YAG (Y3Al5O12) (space group Ia-3d), Ar in an interstitial position by r2SCAN with HSE06 band edges (remark: the carriers may be the host's own; a lower state may be missing; the guest may have taken a host atom's site; a further charge may be stable) -> most positive thermodynamically stable charge state 2 e
perovskite-type BaZrO3 with 1 Ba on the Zr sublattice and 1 vacancy on the O sublattice per 8 formula units, lowest arrangement found, stress-free, space group P1 by r2SCAN+rVV10 (remark: not checked against measurements) -> Zr effective coordination number 5.7, max. Zr displacement from ideal site 0.24 angstrom, max. O displacement from ideal site 0.34 angstrom
gaseous RhCp(CO)(py), name: carbonyl(cyclopentadienyl)(pyridine)rhodium by G0W0@ωB97X-D3(BJ)//ωB97X-D3(BJ) (remark: not checked against measurements) -> binding energy of occupied level 7, counted from the highest, with levels of like energy grouped 10.2 eV, binding energy of occupied level 8, counted from the highest, with levels of like energy grouped 11.2 eV, binding energy of occupied level 9, counted from the highest, with levels of like energy grouped 11.9 eV, binding energy of occupied level 10, counted from the highest, with levels of like energy grouped 12.7 eV, binding energy of occupied level 11, counted from the highest, with levels of like energy grouped 13.4 eV, binding energy of occupied level 12, counted from the highest, with levels of like energy grouped 14.2 eV
amorphous Ga-Zn oxide (Ga:Zn = 5:1), O atom (bonded to 3 Ga; 2.79 Å from the defect) at an O vacancy holding one H (charge +1; as H on metal; the missing O was bonded to 3 Ga; nearest metals Ga at 1.6 Å, Ga at 1.9 Å, Ga at 2.3 Å, Ga at 3.2 Å and Ga at 3.6 Å) by LAK on r2SCAN geometries (remark: such values missed their lab check; a learned potential made the glass; includes a lasting rearrangement of the glass) -> ¹⁷O quadrupolar coupling constant C_Q 5.44 MHz
H interstitial in amorphous In-Mg-O (In:Mg = 5:1), 145-atom sample no. 3 by HISS (remark: a learned potential made the glass; the activation energy is too high, to judge by measurements on In-Ga-Zn oxides) -> activation energy for long-range migration out of the deepest trap site, charge +1 1.56 eV
hexagonal Ta5N6 (space group P63/mcm), F in an interstitial position, under 1 bar of F2, if no compound forms by r²SCAN (remark: not checked against measurements; the real crystal is probably full of vacancies, unlike this ideal one; beyond the dilute limit, so only a formal value) -> log₁₀ ceq (dissolved F atoms per host atom, T = 100 °C) -0.7
aqueous-phase Si–Ge bond scission by HF + H3O⁺ in the SiGe model cluster SiH2(OH)-GeH3, 3 further explicit waters, etchant at 1 mol/L, its parts already together, associative path by r2SCAN-D4/SMD//B3LYP-D4 (remark: this method missed its lab check; the change with temperature is unreliable; ωB97M-V's barriers for Ge and SiGe are far above those from measured etch rates) -> base-10 logarithm of the per-bond Eyring rate in s⁻¹ at 80 °C and a pre-associated etchant concentration of 1 mol L⁻¹ -1.0
wurtzite AlN, Al-site Zn, charge 0, spin 1/2, about C3v symmetry, nucleus: N with 3 Al at 1.90 Å and 1 Zn at 2.23 Å, with the most spin by HSE -> ¹⁴N HFC principal value Aii (lowest in magnitude) -11.3 MHz, principal component of A(¹⁴N) with the second-largest magnitude -11.3 MHz, ¹⁴N HFC tensor principal value of greatest magnitude 77.8 MHz, core contribution to A_iso(¹⁴N) -29.6 MHz
additional zinc atom in the amorphous TaB2 matrix, relaxed from the largest voids, mean over sites by PBEsol on r2SCAN geometries (remark: the same calculation in r2SCAN missed its lab check; a learned potential made the glass; other atoms move most in some hops; single hops understate the barrier to diffusion) -> lowest barrier for a single hop 1.72 eV, E_sol(TS) of the lowest-barrier hop, ref. bulk Zn 2.81 eV
vacancy-compensated Sr-doped Hf0.75Zr0.25O2 in the antipolar Pbca structure, 6.25% Sr on cation sites, 3.12% V_O on O sites, stress-free, one quasi-random Hf23Zr7Sr2O62 cell by r2SCAN+rVV10 -> Bader charge of Sr (average) 1.60 e, Bader charge of Hf (average) 2.72 e, Bader charge of Zr (average) 2.68 e, Bader charge of O (average) -1.36 e
α-cristobalite SiO2(101) with 4.9 single silanols per nm², Mg atom (in C7H9MgO3; bonded to C, and to 3 O of the surface) of the adsorbed product of the step O-Mg(EtCp)* + O3 → O-Mg(EtCpO3)* (earlier: Mg(EtCp)2 binds at O-H and loses EtCp as EtCpH), coverage 0.61 per nm² by HSE06 ΔSCF on r2SCAN+rVV10 geometries (remark: not checked against measurements; the product may have lower forms) -> core-level Mg 2p3/2 binding-energy shift (relative to Mg bonded to 10 C in gaseous Mg(EtCp)2) -0.16 eV
Zr at the coherent interface of Cu(111) with two sheets of h-BN, one solute atom per 0.66 nm², matched at 1:1 surface cells, rotated by 0°, BN strained by 0.7% and 0.7% by r2SCAN+rVV10 (remark: the same calculation in r2SCAN missed its lab check; an idealized interface, with no sites tried inside the BN) -> Rice-Wang strengthening energy per solute atom (positive = strengthening, negative = embrittling), solute remaining on the Cu surface 0.17 eV, change in work of separation per unit area (solute on the Cu fracture surface) 0.04 J/m²
cubic GaAs, complex of As-site N and H in an interstitial position, net spin 1 μB at charge 0 and 0 μB at charge -1, in a metastable form at charge -1 by HISS (remark: such values missed their lab check) -> energy released on relaxing charge state 0 from the equilibrium geometry of charge state -1 to its own 0.38 eV, Huang–Rhys factor S for relaxation in charge state 0 from the geometry of charge state -1 22, accepting-mode phonon energy ħΩ for charge state 0, along the 0/-1 configuration coordinate 17 meV, energy released on relaxing charge state -1 from the equilibrium geometry of charge state 0 to its own 0.30 eV, Huang–Rhys factor S for relaxation in charge state -1 from the geometry of charge state 0 17, accepting-mode phonon energy ħΩ for charge state -1, along the 0/-1 configuration coordinate 17 meV
hexagonal NbSi2 (space group P6222), Si-site Zr by RPBE on r2SCAN geometries (remark: not checked against measurements) -> dissolution energy of Zr with elemental bulk Zr and Si as reference states 1.81 eV
fluorinated (-111) surface of monoclinic HfO2 with 18.3 F atoms per nm², O atom (bonded to H and O) of intact adsorbed H2O2, coverage 0.76 per nm² by r2SCAN ΔSCF on r2SCAN+rVV10 geometries (remark: not checked against measurements; the surface is metastable, as it has a lower form; a bond of the surface opens; less sure, as electrons probably drifted into a level that the hole pulls down) -> ΔBE(O 1s) vs. O bonded to H and O in H2O2(g) 0.57 eV, final-state (screening) part of the O 1s shift relative to O bonded to H and O in gaseous H2O2 -1.79 eV
WN (space group Pm-3m), interstitial K by RPBE on r2SCAN geometries (remark: not checked against measurements) -> K defect formation energy (reference: elemental bulk K) 6.58 eV
diamond cubic Si (space group Fd-3m), Se on Si's site next to interstitial Ni, charge +1, spin 1/2, about Cs symmetry, nucleus: Ni with 5 Si at 2.31 to 2.41 Å and 1 Se at 2.43 Å, part of the defect, 4.6 Å from the atom with the most spin by r2SCAN on HSE06 geometries (remark: transition-metal guests' couplings missed their lab check; probably depends on the cell's size) -> isotropic ⁶¹Ni hyperfine interaction -173 MHz, axial nickel-61 hyperfine coupling constant b (convention A∥ = a + 2b) 2.69 MHz
diffusion of Re along the coincidence interface between Ir(111) and Ti-terminated TiN(111), matched at 16:13 surface cells, rotated by 13.9°, TiN strained by 0.8% and 0.8% by r²SCAN (remark: this method missed its lab check; an idealized interface; metastable, as the host can rebuild around the defect; not relaxed in its magnetic state) -> segregation energy, E_seg, with respect to the most stable bulk site in Ir (negative for attraction) 0.19 eV
Ni(iPr-amd)2 adsorbed on Ni/Si-terminated NiSi(111) precovered with 1.3 N(CH3)2 per nm², 1.54 nm² cell, iPr-amd: N,N'-diisopropylacetamidinate by rev-vdW-DF2 (remark: the layer rearranges into a higher form than its reference, and a lower one may exist) -> closest Ni(ads)–Si(surf) contact 2.21 angstrom, d_min(Ni_ads-Ni_surf) 2.69 angstrom, closest N(ads)–Si(surf) contact 1.83 angstrom, longest intra-adsorbate C-C bond length 1.54 angstrom, longest Ni-N bond length in the adsorbate 2.25 angstrom, longest C-N bond length in the adsorbate 1.50 angstrom
corundum (Al2O3), complex of O-site C and O-site F, charge 0, spin 1/2, about C1 symmetry, nucleus: C with 4 Al at 1.90 to 1.97 Å, part of the defect and with the most spin by r2SCAN on HSE06 geometries -> spin-up minus spin-down electron count in the atom's Voronoi cell 0.736 electrons
N_O near the a-Al2O3/a-InGaZnO4 interface, 1.4 Å into the amorphous Al2O3 from interface 2, at a site bonded to 3 Al by HSE (remark: one site in one model; a metastable level; not converged with the cell's size; this method missed its lab check; includes rebonding) -> vertical defect level above the valence band edge of amorphous InGaZnO4, charge state +2 to +1 3.28 eV, lattice relaxation energy following the vertical +2 → +1 transition 2.07 eV, configuration-coordinate difference ΔQ between the +2 and +1 charge states 7.4 amu^½ Å
amorphous CaMgSi2O6, reaction Mg-O + NH3 → Mg-NH2 + H-O of one molecule with one Mg-O bond, at one 2.01 Å bond picked for a low transition state, with the attacked Mg bonded to 4 O, and the leaving O to 1 Si, 2 Mg and 1 Ca at angles of 87°, 113° and 126° to the bond by rev-vdW-DF2 on r2SCAN+rVV10 geometries (remark: not checked against measurements; a learned potential made the glass; other bonds change too; the search is unsure in glasses with a metal) -> ΔE(free molecule + empty glass → pre-reaction complex) -0.35 eV
WH2Cl3 + H2 → WH3Cl2 + HCl (gas-phase protonolysis) by ωB97X-D3(BJ) -> interatomic distance of the second reactant's H–H bond involved in the reaction 0.76 angstrom, Mayer bond order of the reacting H–H bond in the second reactant 1.00
tetragonal Ta4N5 (space group I4/m), Ta-site Hf by RPBE on r2SCAN geometries (remark: not checked against measurements) -> dissolution energy of Hf with elemental bulk Hf and Ta as reference states -1.25 eV
layered hexagonal phase of Al0.75Sc0.25N containing magnesium at 8.33% and zirconium at 8.33% of the cation sites, constrained to stay flat, stress-free, one quasi-random Al28Sc12Zr4Mg4N48 cell by r2SCAN+rVV10 (remark: not checked against measurements) -> energy difference from the wurtzite phase, E − E_wurtzite 51.2 meV per formula unit
hexagonal CdS, Cd-site Ir by r2SCAN+rVV10 with HSE06 band edges (remark: a charge may not be stable) -> most positive thermodynamically stable charge state 3 e
amorphous oxide of Ga and Zn in the atomic ratio 1:1, O atom (bonded to 3 Ga; 2.37 Å from the defect) at an O vacancy holding one H (charge -1; as H on metal; the missing O was bonded to 2 Ga and 1 Zn; nearest metals Ga at 1.4 Å, Ga at 2.0 Å, Zn at 2.0 Å, Ga at 3.3 Å and Ga at 3.5 Å) by LAK on r2SCAN geometries (remark: such values missed their lab check; a learned potential made the glass; metals trap two of the electrons; includes a lasting rearrangement of the glass) -> ¹⁷O quadrupolar coupling constant C_Q 5.42 MHz
alpha-quartz GeO2 (space group P3121), S on O's site, charge +1, spin 1/2, about C1 symmetry, nucleus: O with 2 Ge at 1.74 to 1.75 Å, 2.98 Å from the atom with the most spin by PBEsol on HSE06 geometries (remark: a lower, rearranged state exists) -> Fermi contact hyperfine coupling a_iso of ¹⁷O -8.36 MHz, ¹⁷O anisotropic HFCC A_aniso (A∥ = A_iso + 2A_aniso) -7.54 MHz, ¹⁷O CQ -7.00 MHz, spin-up minus spin-down electron count in the atom's Voronoi cell 0.048 electrons
NH2/NH-terminated β-Si3N4(0001) (6.0 and 6.0 nm⁻², respectively), reaction N-H* + GeF4 → N-GeF3* + HF (first ligand exchange), 1.50 nm² cell by transition-state theory on r2SCAN+rVV10 (remark: this method missed its lab check on barriers; the products lie above the transition state) -> log10 k for the surface reaction of the adsorbed reactant (k in s⁻¹, 100 °C) 1.1, log10 k for the surface reaction of the adsorbed reactant (k in s⁻¹, 200 °C) 3.6, log10 k for the surface reaction of the adsorbed reactant (k in s⁻¹, 300 °C) 5.3, log10 k for the surface reaction of the adsorbed reactant (k in s⁻¹, 400 °C) 6.5
Ta–O scission by 2 HF(aq) in the TaO(OH)2-OTaO(OH)2 cluster representing Ta2O5, 3 further explicit waters, etchant at 1 mol/L, its parts already together, a path on which the metal first binds the new group by LC-ωPBE-D3(BJ)/SMD//B3LYP-D4 (remark: this method missed its lab check; rough, as its top isn't a saddle; the metal has fewer neighbors than in many solids, so may react far more easily than its film; the metal may hold too few waters; ωB97M-V's barriers on metals are below measured ones; forms with a further bridge, which can be much lower, were left out) -> base-10 logarithm of the per-bond Eyring rate in s⁻¹ at 25 °C and a pre-associated etchant concentration of 1 mol L⁻¹ 0.5
gas-phase ligand exchange MoCp2Cl2 + BH3 → MoHCp2Cl + BH2Cl by r2SCAN-D4//ωB97X-D3(BJ) (remark: not checked against measurements) -> singlet TS enthalpy relative to isolated reactants (T = 298 K) 34.1 kJ/mol
amorphous Zr2Al2O7, reaction Zr-O + HCl → Zr-Cl + H-O of one molecule with one Zr-O bond, at one 2.18 Å bond picked as typical, with the attacked Zr bonded to 7 O, and the leaving O to 1 Al and 3 Zr at angles of 99°, 99° and 131° to the bond, in the product by r2SCAN+rVV10 (remark: a learned potential made the glass; other bonds change too; the molecule falls apart with no barrier; the attacked bond doesn't fully break) -> net Bader charge of the zirconium atom under attack 2.63 e, Bader charge on the leaving O atom -1.40 e, net Bader charge on the reacting molecule's Cl -0.70 e, Bader charge of the transferred hydrogen 0.62 e